DFT results

rev-vdW-DF2 gives Hf(N(CH3)2) adsorbed on Si-terminated HfSi(210) (axes b < c < a) a shortest Hf–Si bond length between adsorbate and surface of 2.51 Å, a shortest Hf(adsorbate)–Hf(surface) bond length of 3.07 Å, a shortest N–Hf bond length between adsorbate and surface of 2.30 Å, a longest Hf-C bond length in the adsorbate of 2.72 Å, a longest C-H bond length in the adsorbate of 1.15 Å and a Hf–N bond length in the adsorbate of 2.20 Å.